Calculated properties

Formula & Case & Theory & Remark & Result \\
\hline
α-cristobalite SiO$_2$ (101) with silanol number α$_{OH}$ = 4.9 nm⁻² (single silanols) & Mo atom (in a molecule with no bond to the surface; bonded to 4 N) of intact adsorbed Mo(NMe2)4, coverage = 0.61/nm2 & HSE06 ΔSCF on r2SCAN+rVV10 geometries & not checked against measurements; less sure for a transition metal in a compound & core-level Mo 3d5/2 binding-energy shift (relative to Mo bonded to 4 N in gaseous Mo(NMe2)4) 0.22 eV \\
bare Cu(111) & Mo atom (in Cl2MoO; bonded to O and 2 Cl, and to 4 Cu of the surface) of the adsorbed product of the step MoO2Cl2 → MoOCl2* + O*, coverage 1.14 per nm² & RPBE ΔSCF on r2SCAN+rVV10 geometries & not checked against measurements; not fully relaxed in its magnetic state; the product may have lower forms; less sure for a transition metal in a compound & vacuum-referenced Mo 3d5/2 binding-energy shift (work function of the adsorbate-free surface added) vs. gas-phase MoO$_2$Cl$_2$ (Mo bonded to 2 O and 2 Cl) -5.71 eV \\